DFT results

We ran DFT (LDA) on Ag₂WTe₄ (space group No. 121) and found that its formation energy is 0.08 eV per atom. We ran rev-vdW-DF2 on 3R-MoS₂ (+3% [112̄0] uniaxial strain) and found that its mean transverse strain is -0.736 %. We ran hybrid DFT (HSE06) on GaB2P3 (space group P3m1) (-1.6% biaxial strain in the (0001) plane) and found that its energy relative to the unstrained cell is 7.337 meV/atom and its mean in-plane stress, positive in tension is -5.114 GPa. When In₄BAs₃Sb₂ (space group No. 8) is calculated with DFT (PBEsol), the density of states within about 0.2 eV of the Fermi level is 0.092 states/eV per atom. We ran DFT (r2SCAN) on LaYO₃ (space group No. 156) (superlattice period 1 + 1) and found that its mean lattice thermal conductivity at 300 K is 4.839 W/(m K), its lattice thermal conductivity across the c axis at 300 K is 4.769 W/(m K), its lattice thermal conductivity along the c axis at 300 K is 4.979 W/(m K) and its mean lattice thermal conductivity at 300 K with a single isotope of each element is 4.840 W/(m K). We ran HLE17 on Zn₂SiO₄ (space group No. 121) and found that its hole mass (harmonic mean over directions) is 2.411 m_e. We ran PBEsol+DMFT on MgCoGe (space group No. 129) (under biaxial strain of -0.75% in the (001) plane) and found that its largest lasting moment of a d shell in the paramagnet is 0.152 μB, its largest instantaneous moment of a d shell is 1.369 μB and its mass enhancement of the quasiparticles is 1.276. When Ba2Al6BiSb (space group Amm2) is calculated with DFT (PBEsol), the volume is 25.6 Å³ per atom. We ran DFT (r2SCAN) on SrPtCu (space group No. 187) (at the lattice parameters of SrPtZn) and found that its mean distance to the nearest neighbour is 2.779 Å and its mean distance from the Cu site to its 3 nearest neighbours is 2.511 Å. When TiNi₅P (space group No. 123) is calculated with DFT (r2SCAN), the density of states within about 0.2 eV of the Fermi level is 0.498 states/eV per atom. When CdHgZnS₃ (space group No. 8) is calculated with PET-OMat-S (machine-learned potential), the lowest optical phonon at the zone centre (negative if imaginary) is 36.43 cm⁻¹, the mean lattice thermal conductivity at 300 K is 2.321 W/(m K) and the mean lattice thermal conductivity at 300 K with a single isotope of each element is 2.347 W/(m K). We ran DFT (r2SCAN) on Mg4Te2SSe (space group Pmm2) and found that its mean distance from Te to its 4 nearest neighbours is 2.759 Å.